DFT results

Compound  System  Theory  Remark  Result
reaction N2H4* + Cl* → NH2NH* + HCl* on Ir(111) precovered with 7.8 Cl per nm²  cell cross-section 1.03 nm^2  rev-vdW-DF2  the barrier may be too high, as the path starts above the reactants' lowest state; the layer rearranges into a higher form than its reference, and a lower one may exist; the search may have missed a lower arrangement of the layer  N-H bond length in the transition state (breaking bond) 1.38 angstrom; length of the forming H-Cl bond in the transition state 1.49 angstrom; imaginary frequency of the transition state (magnitude, rigid slab) 536 cm-1; net atomic Bader charges summed over the adsorbate in the transition state -0.12 e; zero-point energy correction to the forward activation energy -0.19 eV
bond-breaking step NH3* → NH2* + hydrogen adatom on rhodium (211) with a preadsorbed CH2CHCH2 density of 2.8 nm⁻²  cell cross-section 1.07 nm^2  rev-vdW-DF2  -  N-H bond length in the transition state (breaking bond) 1.75 angstrom; imaginary frequency of the transition state (magnitude, rigid slab) 516 cm-1; net atomic Bader charges summed over the adsorbate in the transition state -0.22 e; zero-point energy correction to the forward activation energy -0.27 eV
the reaction N2H4* → NH2NH* + H* on Mo(110) precovered with 2.7 N(CH3)2 per nm²  1.12 nm² cell  rev-vdW-DF2  -  N-H bond length in the transition state (breaking bond) 1.28 angstrom; imaginary frequency of the transition state (magnitude, rigid slab) 1116 cm-1; net atomic Bader charges summed over the adsorbate in the transition state -0.33 e; zero-point energy correction to the forward activation energy -0.16 eV